Au4NaK (P6_3mc, hexagonal)
functional: PET-MAD-S 1.6 (machine-learned potential)
aggregate shear-wave velocity VS: 1.512 km/s
Debye temperature from elastic constants: 181.3 K

In2AlGaO6 (R3, rhombohedral)
functional: PBEsol
aggregate shear-wave velocity VS: 3.629 km/s
Debye temperature from elastic constants: 548.0 K

MgCaTe4 (P2_1/c, monoclinic)
functional: SevenNet-0 (machine-learned potential)
aggregate shear-wave velocity VS: 1.115 km/s
Debye temperature from elastic constants: 117.7 K

TiY3O6 (R3, rhombohedral)
functional: SevenNet-l3i5 (machine-learned potential)
aggregate shear-wave velocity VS: 2.975 km/s
Debye temperature from elastic constants: 415.4 K